{"formula": "near-interface O vacancy in Si₄O₅N₂/Si(001)", "case": "0.8 Å into the amorphous Si4O5N2 from interface 1, total charge 0, reaction: among the atoms of Si-Si + HF, a step that breaks F-H and forms Si-F and Si-H", "xc": "HSE06", "remark": "one path at one site in one model; a more direct path may be much lower; an end point may not be fully relaxed; may include a change elsewhere in the stack; more than one step, with one saddle converged; not checked against measurements", "transition-state energy relative to the isolated neutral site and gas-phase HF [eV]": 0.59}
{"formula": "IrSi", "sg": "No. 62", "case": "F bound to the Si vacancy, F coordination: 4 Ir, incl. E_f(V_Si) vs. elemental Si, F source: HF, H₂ released", "xc": "r2SCAN", "remark": "not checked against measurements", "solution energy E_sol excluding zero-point energy [eV]": 4.60, "zero-point-corrected energy of solution ΔE_sol [eV]": 4.52}
{"formula": "Al(111) (clean surface)", "case": "ordered monolayer of the alcohol C18H38O (R-OH → RO* + ½ H2, R = octadecyl), Γ = 4.15 molecules nm⁻², 2/cell", "xc": "rev-vdW-DF2", "remark": "not checked against measurements", "bare-surface work function Φ0 [eV]": 4.25}
{"formula": "bare (111)-oriented Ir", "case": "band of the bend of CH bonded to two C and Ru (the 5th highest in wavenumber of 6 such; 2 modes per cell) at the reacting site after the step RuCp2 → Ru(C5H5)* + C5H5*, cell area 1.0 nm²", "xc": "rev-vdW-DF2", "remark": "such values missed their lab check in r2SCAN+rVV10; the product may have lower forms", "intensity-weighted mean harmonic frequency [cm^-1]": 865}
{"formula": "α-quartz SiO₂", "case": "Ge_Si-Hf_Si associate, charge -1, spin 1/2, about C1 symmetry, nucleus: O with 1 Si at 1.61 Å, 1 Ge at 1.96 Å and 1 Hf at 2.55 Å, 1.96 Å from the atom with the most spin", "xc": "DD-PBE0 on HSE06 geometries", "remark": "a lower, rearranged state exists", "¹⁷O hyperfine coupling (Axx + Ayy + Azz)/3 [MHz]": -139, "¹⁷O anisotropic hfi parameter (A∥ − a)/2 [MHz]": -24.0, "electric quadrupole interaction constant eQV_zz/h of O-17 [MHz]": 4.00, "Voronoi atomic spin population ρ [electrons]": 0.152}
{"formula": "WSi₂", "sg": "No. 139", "case": "Siᵢ", "xc": "r²SCAN + transition-state theory with r²SCAN vibrations", "remark": "this method missed its lab check on diffusion in compounds", "log10 of the basal-plane defect diffusion coefficient in cm²/s at 300 °C": -6.0}
{"formula": "BaF2(111)", "case": "reaction BaI2* → Ba vacancy + BaI2(g) at a top Ba atom (originally bonded to 7 F), 1.48 nm² cell", "xc": "RPBE//r²SCAN+rVV10", "remark": "not checked against measurements; a state may be metastable", "desorption energy (E_des) of the etch product [eV]": 3.81}
{"formula": "Ti-substituted InGaZnO₄ (R3m, 25% of the Zn sublattice, 3.1×10²¹ cm⁻³)", "case": "Ga and Zn ordered into separate layers, periodic C1h impurity centers in the neutral charge state, lattice vectors from r2SCAN before doping, SOC off", "xc": "r2SCAN", "remark": "not checked against measurements; another form is close in energy, and other methods may prefer it; the valence band edge is ill-defined", "average energy of the next-to-lowest majority-spin Ti d band within the conduction band, from the valence band edge [eV]": 4.09, "second-lowest majority-spin Ti d resonant band minimum in the conduction band relative to the VBM [eV]": 3.85, "top of the second-lowest majority-spin Ti d level in the conduction band above the valence band edge [eV]": 4.36, "occupied fraction of the second-lowest majority-spin Ti d-like level in the CB [%]": 0.0, "percentage of the second-lowest majority-spin Ti d level in the conduction band residing on the Ti atom [%]": 73}
{"formula": "bare cubic TaN(100), distorted", "case": "reaction HfCl3* → HfCl2* + Cl* (further dissociation; following HfCl4 → HfCl3* + Cl*; the grafted Hf is bonded to one N of the surface), 1.54 nm² surface cell", "xc": "r²SCAN+rVV10", "remark": "not checked against measurements; its electronic state is in doubt; the ideal slab's distortion is peculiar to this cell", "reaction energy (ΔE_rxn) [eV]": 0.58, "reaction energy for forming the product at the most favourable site found [eV]": 0.23}
{"formula": "oxygen vacancy in amorphous indium–zinc oxide (In:Zn atomic ratio 2:1)", "case": "168-atom supercell, sample 5", "xc": "r²SCAN + transition-state theory", "remark": "a learned potential made the glass; not checked against measurements; corrected for the glass's own relaxation", "log₁₀(D₀ / cm² s⁻¹) for charge state +2, 100–400 °C": -1.3}
{"formula": "hydroxylated wz-ZnO(0001) with 5.6 bridging OH per nm²", "case": "reaction O-GaCl2* + H2O → O-GaCl(OH)* + HCl (co-reactant's ligand exchange; following O-H* + GaCl3 → O-GaCl2* + HCl; the grafted Ga is bonded to one O and one OH of the surface), 1.08 nm² surface cell", "xc": "r²SCAN+rVV10", "remark": "the polar slab has an unscreened field; the reference surface relaxed to a lower form; the saddle covers only part of the step", "TS distance between the Ga and O atoms that become bonded [Å]": 2.48, "TS distance between the H and O atoms that become bonded [Å]": 1.08, "TS distance between the H and Cl atoms that become bonded [Å]": 2.75, "TS bond length of the shorter of the two O–H bonds that are cleaved [Å]": 0.96, "transition-state interatomic distance of the O–H bond broken in the reaction, larger of two values [Å]": 1.37, "R(Ga-Cl) in the transition-state geometry, bond broken [Å]": 2.17}
{"formula": "beta-Ga₂O₃", "sg": "No. 12", "case": "S_O-Zn_Ga associate, net charge +1, O and Ga sites with O–Ga bond lengths of 1.84–1.94 Å (×3) and 1.94–2.07 Å (×6) respectively", "xc": "r2SCAN", "net Bader charge of one oxygen atom located 2.2 Å from the centre of the defect [e]": -1.30, "net Bader charge of one oxygen atom located 2.3 Å from the centre of the defect [e]": -1.29, "net Bader charge of one oxygen atom located 2.4 Å from the centre of the defect [e]": -1.28, "net Bader charge of one oxygen atom located 2.5 Å from the centre of the defect [e]": -1.28, "net Bader charge of one gallium atom located 2.6 Å from the centre of the defect [e]": 1.92, "net Bader charge of one gallium atom located 2.8 Å from the centre of the defect [e]": 1.91}
{"formula": "amorphous In-Zn-O with In:Zn = 1:2", "case": "O atom (bonded to 1 In and 3 Zn; to 2 In and 2 Zn without the defect; 1.88 Å from the defect) at an O vacancy holding one H (charge +1; as H on metal; the missing O was bonded to 3 In and 2 Zn; nearest metals Zn at 1.9 Å, In at 2.1 Å, In at 2.5 Å, In at 2.7 Å and Zn at 2.7 Å)", "xc": "LAK on r²SCAN geometries", "remark": "such values missed their lab check; a learned potential made the glass", "¹⁷O NMR quadrupolar coupling parameter C_Q [MHz]": 2.66}
{"formula": "monoclinic HfO2", "sg": "P21/c", "case": "Ca on Hf's site next to interstitial Cu, charge +2, spin 1/2, about C1 symmetry, nucleus: Cu with 4 O at 1.80 to 1.83 Å, 1 Ca at 2.56 Å and 1 Hf at 2.60 Å, part of the defect, 3.86 Å from the atom with the most spin", "xc": "PBEsol on HSE06 geometries", "Voronoi atomic spin population ρ [electrons]": 0.003}
{"formula": "P-substituted InGaZnO₄ (R3m, 11.1% of the Ga sublattice, 1.4×10²¹ cm⁻³)", "case": "Ga and Zn ordered into separate layers, periodic C1h impurity centers in the neutral charge state, lattice vectors from r2SCAN before doping, SOC off", "xc": "LAK on r²SCAN geometries", "remark": "not checked against measurements; another form is close in energy, and other methods may prefer it", "folding-corrected band slope dE/dk at the Fermi surface relative to the undoped band's": 0.99, "spectral weight of the unfolded band at the Fermi surface [%]": 94, "P contribution to the band at the Fermi level [%]": 1.7, "projected weight of the undoped band on the atom to be replaced, at the Fermi surface [%]": 2.0}
{"formula": "one Pt adatom at the triangular-microfaceted B step of the Co(0001) surface", "xc": "transition-state theory on RPBE", "remark": "the same calculation in r2SCAN+rVV10 missed its lab check on barriers; the adatom is metastable, as it's lower once it enters or rearranges the surface; the prefactor is assumed, and may be tenfold off", "rate constant k(25 °C) per path for descent of the step by the exchange mechanism [s⁻¹]": 1.6e+10, "rate constant k(100 °C) per path for descent of the step by the exchange mechanism [s⁻¹]": 4.1e+10}
{"formula": "bilayer of ZrSSe (S-Zr-Se from the bottom) on ZrSSe (Se-Zr-S from the bottom) in AcB BaC stacking", "case": "stacking order: bottom → top, anions: uppercase", "xc": "optB86b-vdW", "remark": "not checked against measurements; sensitive to the choice of valence shells", "energy relative to the AcB CbA stacking [meV per unit cell]": 48.37, "interlayer spacing d (between the facing atomic planes) [Å]": 3.451}
{"formula": "beta-Si3N4", "sg": "P63/m", "case": "Os on Si's site, charge +2, spin 1, about Cs symmetry, nucleus: Os with 4 N at 1.81 to 1.89 Å, part of the defect and with the most spin", "xc": "PBEsol on HSE06 geometries", "remark": "transition-metal guests' couplings missed their lab check; the ground state is unsure; much of the isotropic part may be the PAW potential's error; the PAW potential made test molecules' isotropic parts too large; the orbital term is left out, and may be large; the isotropic part lacks core polarization", "¹⁸⁹Os HFC constant a_iso [MHz]": -149}
{"formula": "amorphous oxide with a metal composition of In:Ga:Zn = 4:2:3", "case": "H atom (neighbours Ga at 1.67 Å (which has 2 O), Zn at 1.84 Å (3 O); nearest O at 2.73 and 2.77 Å) at an O vacancy holding two H (charge 0; as two H on metals; the missing O was bonded to 1 In, 1 Ga and 2 Zn; nearest metals Ga at 1.6 Å, Zn at 1.9 Å, In at 2.5 Å, Zn at 2.7 Å and Zn at 3.4 Å)", "xc": "r2SCAN", "remark": "such values missed their lab check, which had only other elements; a learned potential made the glass", "electric quadrupole coupling constant C_Q of the ²H nucleus [MHz]": 0.049, "EFG asymmetry parameter η": 0.54}
{"formula": "clean (001) face of ZrO₂ in the monoclinic phase", "case": "etch step *ZrF + HF(g) → *ZrF-F + H (on 1 O), where F is shared with Zr (HF splitting its H-F bond; once the site has reacted with 1 HF), 1.07 nm² surface cell", "xc": "r²SCAN+rVV10", "remark": "not checked against measurements; no saddle was found; the barrier from the intact adsorbed state is unknown; the surface is metastable, as it has a lower form", "activation energy Ea referenced to the path's starting point [eV]": 0.00}
{"formula": "P substituting for Si, plus added H, near the interface of the HfO₂/SiO₂ stack on Si₀.₇₅Ge₀.₂₅(001) strained to Si", "case": "2.1 Å from interface 1 into the Si₀.₇₅Ge₀.₂₅, whose upper (001) face abuts SiO₂", "xc": "HSE06", "remark": "one site in one model; includes a wider rearrangement of the stack; not checked against measurements", "binding energy of H relative to an interstitial H 6.6 Å into the Si₀.₇₅Ge₀.₂₅, EF at the VBM of Si₀.₇₅Ge₀.₂₅ (positive = bound) [eV]": 1.27, "E_bind(H) w.r.t. H_i 6.6 Å into Si₀.₇₅Ge₀.₂₅, positive if bound, EF = E_midgap of Si₀.₇₅Ge₀.₂₅ [eV]": 2.19, "E_bind(H) w.r.t. H_i 6.6 Å into Si₀.₇₅Ge₀.₂₅, positive if bound, EF at CBM(Si₀.₇₅Ge₀.₂₅) [eV]": 1.90}
{"formula": "interstitial C near the SiO₂/4H-SiC interfaces on both polar faces (model 3)", "case": "a-SiO₂ on 4H-SiC(0001̄) (carbon face), 0.6 Å from interface 2 into the amorphous layer, 1 C + 1 O neighbours for q = +2, 1 C + 1 H + 1 O + 1 Si neighbours for q = -2", "xc": "HISS", "remark": "one site in one model; includes a wider rearrangement of the stack; the same calculation in HSE06 missed its lab check", "U_eff (q = +1) [eV]": -0.75}
{"formula": "the reaction chd* → cyclo[CH2CHCHCHCHCH]* + H* on Mo(110) precovered with 2.3 (Cp) per nm²", "case": "1.75 nm² cell, chd: 1,3-cyclohexadiene", "xc": "harmonic transition-state theory on optB88-vdW//rev-vdW-DF2", "remark": "the same calculation in rev-vdW-DF2 missed its lab check on clean surfaces' barriers; may be too fast, as any rise to the separated fragments isn't counted", "base-10 logarithm of the forward reaction rate constant in s⁻¹ at 200 °C": 12.2, "base-10 logarithm of the forward reaction rate constant in s⁻¹ at 300 °C": 12.4, "base-10 logarithm of the forward reaction rate constant in s⁻¹ at 400 °C": 12.6}
{"formula": "a shorted capacitor of polar (Pca21) Hf0.5Zr0.5O2 (001) between O-ended RuO2(100) electrodes", "case": "8 cation planes thick, ordered alloy, rutile RuO2 strained to fit the film, abrupt single-domain model, polarization counted from cubic fluorite, with 1 O removed for each outermost cation at its top interface, polarized away from the top interface", "xc": "RPBE on r²SCAN+rVV10 geometries", "remark": "not checked against measurements; an electrode reconstructed; sensitive to spin", "electric field in the film perpendicular to the interfaces (positive in the polarisation direction) [MV/cm]": -2.2}
{"formula": "free-standing (0001) La₂O₃ slab (hexagonal, P-3m1) comprising 4 cation layers", "case": "3.9 × 3.9 × 6.1 Å cell setting, 2×2 lateral supercell, uptake of 5 HF per 53 Å² of each surface", "xc": "r²SCAN+rVV10", "remark": "not checked against measurements; the film left that phase as it relaxed, and what it became depends on the search; the phase may yet survive in DFT", "mean bond length of OH bound to 4 cations (inside the film) [Å]": 2.66, "mean Bader charge of OH bound to 4 cations (inside the film) [e]": -0.77, "mean bond length of OH bound to 5 cations (inside the film) [Å]": 2.71, "mean Bader charge of OH bound to 5 cations (inside the film) [e]": -0.78}
{"formula": "Se replacing a dangling-bond N atom whose three back-bonds go to Ga, near the Si₃N₄/GaN interface on the polar faces of GaN", "case": "1.1 Å inside GaN from interface 2, Si₃N₄/GaN on the (0001̄) N face", "xc": "TASK", "remark": "one site in one model; a metastable level in HSE06; the carrier is trapped on other atoms nearby; the same calculation in HSE06 missed its lab check", "energy of the +1/0 transition level relative to the valence-band edge of GaN [eV]": 0.73}
{"formula": "the reaction N2H4* → 2 NH2* on Rh(211) precovered with 1.7 (EtCp) per nm²", "case": "1.78 nm² cell", "xc": "rev-vdW-DF2", "remark": "not checked against measurements", "ΔEr (each adsorbed species calculated separately) [eV]": -2.24}
{"formula": "cubic Y2O3", "sg": "Ia-3", "case": "Sb on Y's site, charge -3, spin 1/2, on the Y site with 6 O at a mean 2.28 Å, about C2 symmetry, nucleus: O with 3 Y at 2.12 to 2.19 Å, 3.32 Å from the atom with the most spin, mean of 2 alike", "xc": "HSE06", "remark": "this charge is never the stable one; the sign means little, as η is near 1", "electric quadrupole interaction constant eQV_zz/h of O-17 [MHz]": 1.00, "EFG asymmetry parameter η": 0.93}
{"formula": "reaction Ru(chd)(CO)3* → Ru(cyclo[CH2CHCHCHCHCH])(CO)3* + H* on Al-terminated RuAl(100) precovered with 1.2 chd per nm²", "case": "1.61 nm² cell, chd: 1,3-cyclohexadiene", "xc": "rev-vdW-DF2", "stretched C-H bond length in the TS geometry (bond breaking) [Å]": 1.80, "transition-state imaginary-mode wavenumber with immobile slab atoms, sign dropped [cm^-1]": 315, "Bader charge on the adsorbate in the transition state (net) [e]": -2.64, "change in forward activation energy on including zero-point energy [eV]": -0.22}
{"formula": "2H-AlN", "case": "Be_Al-C_N associate, charge -1, spin 1/2, about C3v symmetry, nucleus: Al with 4 N at 1.89 to 1.93 Å, 2.94 Å from the atom with the most spin", "xc": "HSE06", "²⁷Al quadrupolar coupling constant [MHz]": 4.04, "EFG asymmetry parameter η": 0.00, "Voronoi atomic spin population ρ [electrons]": 0.005, "p-orbital spin population in the atom's PAW sphere [electrons]": -0.002, "d-orbital spin population in the atom's PAW sphere [electrons]": 0.001}
{"formula": "SiMe3Cl adsorbed on bare Si(111), with adatoms and rest atoms (2×2)", "case": "intact molecule, surface coverage 0.65 nm^-2", "xc": "HSE06-D3//r²SCAN+rVV10", "remark": "the same calculation in r2SCAN+rVV10 missed its lab check; at best metastable, as a reacted form is lower in r2SCAN+rVV10", "adsorption energy, negative when adsorption is favourable [eV]": -0.60}
{"formula": "amorphous Ga-Zn-O with Ga:Zn = 5:1", "case": "Ga atom (bonded to 5 O; to 4 O without the defect; 2.91 Å from the defect) at interstitial H (charge +1; as a hydroxyl; nearest metals Ga at 2.3 Å, Ga at 2.8 Å, Ga at 2.9 Å, Zn at 2.9 Å and Ga at 3.1 Å)", "xc": "r2SCAN", "remark": "such values missed their lab check; a learned potential made the glass", "⁷¹Ga QCC (C_Q) [MHz]": 20.8, "EFG asymmetry parameter η": 0.47}